[DFT-PBEsol] FrNa2AsS4 [I-42m], biaxially strained by +0.75% in the (100) plane: theoretical electronic band gap = 1.98 eV
[DFT-HSE06] CuZnHgBO4 [I-4]: theoretical electronic band gap = 0.00 eV
[DFT-HSE06] TaZnGe2 [P4/nmm]: theoretical electronic band gap = 0.00 eV
[DFT-PBEsol] K3H2F [I4/mmm]: theoretical electronic band gap = 3.80 eV
[HSEsol+SOC] LuLaN2 [R-3m]: theoretical electronic band gap = 0.74 eV
[GW (G₀W₀@r2SCAN)] InScAl6N8 [P3m1]: theoretical electronic band gap = 2.85 eV
[DFT (LDA)] Zn2SSe [P3m1], +1.5% [0001] uniaxial strain: theoretical electronic band gap = 1.43 eV
[TASK] RbMgScCl6 [P312]: theoretical electronic band gap = 5.33 eV
[DFT-PBEsol] CsMg2Cd2As3 [Pmmm]: theoretical electronic band gap = 0.59 eV
[AM05] WNi3 [P6_3/mmc], keeping the WIr3 lattice: theoretical electronic band gap = 0.00 eV
[DFT-HSE06] Ti2NbSn [Cmcm]: theoretical electronic band gap = 0.00 eV
[GW (G₀W₀@PBE)] KNa2Sb [Fm-3m]: theoretical electronic band gap = 1.59 eV; vs lab value: band gap 1.0 eV (cubic, AlCu2Mn type, p-type)
[DFT-PBEsol] In3GaP3As [Pm]: theoretical electronic band gap = 0.40 eV
[HISS] K3BP2 [C2/c]: theoretical electronic band gap = 2.64 eV
[GLLB-SC] Ga2S2Te [I41md]: theoretical electronic band gap = 3.56 eV
[DFT-PBEsol] Rb2AgIrF6 [Fm-3m]: theoretical electronic band gap = 1.32 eV